DFT results

a-Mg0.59Si0.41O1.41 by r²SCAN (remark: a learned potential made the glass) → calculated gap with tail states 4.317 eV
amorphous gallium indium oxide (Ga0.68In0.32O1.5) by r²SCAN+rVV10 (remark: a learned potential made the glass) → Cahill-Pohl minimum thermal conductivity at 300 K 0.98 W/(m K), Cahill-Pohl minimum thermal conductivity at high temperature 1.1 W/(m K), longitudinal speed of sound 5.20 km/s, transverse speed of sound 2.72 km/s
a-Al0.46Pb0.23Ge0.16Zr0.15O1.54 by r²SCAN+rVV10 (remark: a learned potential made the glass) → harmonic heat capacity (100 K) 0.176 J/(g K), harmonic heat capacity (150 K) 0.258 J/(g K), harmonic heat capacity (200 K) 0.323 J/(g K), harmonic heat capacity (250 K) 0.375 J/(g K), harmonic heat capacity (300 K) 0.414 J/(g K), harmonic heat capacity (400 K) 0.468 J/(g K)
a-Zr0.36Hf0.26Nb0.23Y0.15O2.04 by r²SCAN+rVV10 (remark: a learned potential made the glass) → electronic dielectric constant 4.69, static dielectric constant 23.2
a-BCNH (atomic ratio B:C:N:H = 58:8:29:5, mass density 2.771 g cm⁻³) by r²SCAN+rVV10 (remark: a learned potential made the glass) → harmonic heat capacity (500 K) 1.45 J/(g K), harmonic heat capacity (600 K) 1.62 J/(g K)
amorphous Sb18Se53S29 by r²SCAN+rVV10 (remark: a learned potential made the glass; this method failed its lab check; its conductivities tend to be low) → Allen-Feldman thermal conductivity (600 K) 0.135 W/(m K)
amorphous La2O3, Ga on La's site by HSE (remark: this method failed its lab check; a learned potential made the glass) → standard deviation over sites of the transition level above valence band (0/-1) 0.27 eV, standard deviation over sites of the transition level above valence band (-1/-2) 0.49 eV, standard deviation over sites of the transition level above valence band (0/-2) 0.19 eV
amorphous Si10Se90 by r²SCAN+rVV10 (remark: a learned potential made the glass) → density 3.963 g/cm³, Young's modulus 12.036 GPa, mean coordination 2.200, mean bond length 2.336 Å, formation energy -0.060 eV/atom
a-La0.32Zr0.29Mg0.21Hf0.18O1.63 by r²SCAN+rVV10 (remark: a learned potential made the glass; this method failed its lab check; its conductivities tend to be low) → Allen-Feldman thermal conductivity (100 K) 0.406 W/(m K), Allen-Feldman thermal conductivity (150 K) 0.567 W/(m K), Allen-Feldman thermal conductivity (200 K) 0.681 W/(m K), Allen-Feldman thermal conductivity (250 K) 0.760 W/(m K), Allen-Feldman thermal conductivity (400 K) 0.880 W/(m K), Allen-Feldman thermal conductivity (500 K) 0.915 W/(m K)
amorphous silicon-nitrogen-oxygen (36.4 at.% Si, 18.2 at.% N and 45.5 at.% O), Pt atom occupying a Si site, averaged over sites by r²SCAN (remark: the same calculation in HSE06 failed its lab check in oxides; a learned potential made the glass) → transition level above valence band (+1/0) -0.17 eV, transition level above valence band (0/-1) 1.21 eV, transition level above valence band (-1/-2) 2.74 eV
a-Al0.68Y0.27Sr0.05O1.48 by r²SCAN with HSE06's shift (remark: a learned potential made the glass) → calculated Tauc gap 5.751 eV, refractive index at 633 nm 1.766
amorphous Zr58Ta30Nb12 oxide by r²SCAN+rVV10 (remark: a learned potential made the glass) → density 6.21 g/cm³